Computed values

We ran rVV10 on Si₃GeTe₄I₄ [P1] (remark: doubtful: it relaxed to a cell whose proportions differ from the given one's by over 8%) and found that its formation energy is -0.29 eV atom⁻¹.
We ran PET-MAD-S 1.6+D3(BJ) (machine-learned potential) on PbHg2ZnTe2S2 [Pmm2] and found that its formation energy is -0.32 eV atom⁻¹.